First-principles data

When the (111) surface of pyrochlore Sn₂Ta₂O₇ is calculated with r²SCAN+rVV10 (remark: perhaps lowered by a distortion), the surface energy per unit area is 0.96 J m-2.
When BeGaSiN3 [Cc] is calculated with r2SCAN meta-GGA, the energy gain upon hole self-trapping is 0.22 eV and the STH level depth is 1.51 eV.
We ran r2SCAN meta-GGA on Sc3Co2C3 [I4/mmm] and found that its heat of formation is -0.37 eV per atom.
We ran r2SCAN meta-GGA on HgBeF₄ [No. 63] and found that its modulus of rigidity is 14 GPa and its Young's modulus E is 36 GPa.
We ran r2SCAN meta-GGA on Hf₂NbCo₃ [No. 166] and found that its modulus of rigidity is 60 GPa and its Young's modulus E is 158 GPa.
We ran HSE06 hybrid DFT on Ag₂S [No. 19] and found that its heat of formation is -0.09 eV per atom. Experiment gives Ag2S (α, orthorhombic, P21/c) a formation enthalpy of -32.6 kJ/mol (298 K).
We ran r2SCAN meta-GGA on TaFeCo [No. 74] (remark: the magnetic order is undecided) and found that its largest atom-resolved magnetic moment is 2.38 μ_B, its volume magnetization μ_0M is 0.93 T, its spin polarization ratio at the Fermi energy (absolute value) is 18 % and its ferromagnetic stabilization energy relative to the lowest competing magnetic order is 2 meV per magnetic atom.
When Ta₂WC₂ [No. 62] is calculated with r2SCAN meta-GGA, the atomic volume is 12.3 Å3/atom.
When TlInP₂ [No. 115] is calculated with r²SCAN+rVV10, the heat of formation is -0.09 eV per atom.
We ran r²SCAN+rVV10 on Ac₃Ge₂C₁₂ [No. 164] and found that its atomic volume is 15.3 Å3/atom.
When calcite-type AlBO3 [R-3c] is calculated with DD-r²SCANH, the excess of the smallest direct bandgap over the fundamental bandgap at the DD-r2SCANH level is 0.11 eV.
We ran r²SCAN+rVV10 on the (201) surface of Cs₂HfTe₃ [No. 63] and found that its surface energy per unit area is 0.26 J m-2.
When wolframite NiWO₄ is calculated with r²SCAN+U+rVV10, the net spin moment is 0.00 μB/atom.
We ran r2SCAN meta-GGA on SrPr2Lu2O7 [P21] and found that its hole effective mass in the heaviest direction is 42.45 m0, its vertical energy spacing from the valence band edge to the next band below is 0.05 eV, its minimum VB1–VB2 splitting over states near the VBM is 0.01 eV and its magnitude of the exchange splitting of the valence band edge is 0.00 eV.
We ran r2SCAN meta-GGA on Sc₁₇Ti₄Ta₄C₂₁ [No. 2] and found that its bulk modulus is 158 GPa.
When TlInSe₂ [No. 194] is calculated with r²SCAN+rVV10, the bulk modulus is 49 GPa.
When Tl2ThI6 [C2/c] is calculated with r²SCAN+rVV10, the net spin moment is 0.00 μB/atom.
When TiWRe₂ [No. 225] is calculated with DFT (PBEsol), the bulk modulus is 309 GPa.
When LiWMoAl₂B₂ [No. 63] is calculated with a learned potential, on a structure that the potential relaxed and DFT didn't, the MLIP-relaxed volume (no DFT relaxation) is 11.95 Å3/atom, the formation energy from a machine-learning potential on its own relaxed structure without DFT relaxation is -0.305 eV per atom and the machine-learned force field energy above the hull of competing phases (MLFF-optimised geometry, not optimised by DFT) is 41 meV/atom.
When TlLaMo2O8 [I-4] is calculated with HSE06 hybrid DFT, the theoretical direct band gap is 3.22 eV and the theoretical electronic band gap E_g with SOC included is 3.03 eV.
We ran r²SCAN+rVV10 on BaCuSi [P213] and found that its net spin moment is 0.00 μB/atom.
When spinel MgGa₂O₄ [No. 227] is calculated with HSE06 hybrid DFT, the atomic volume is 10.3 Å3/atom.
When Cs₂BaTe₂ [No. 164] is calculated with r²SCAN+rVV10, the heat of formation is -1.49 eV per atom.
We ran r2SCAN meta-GGA on Mo5TcGe6Si6 [Cmm2] and found that its heat of formation is -0.31 eV per atom.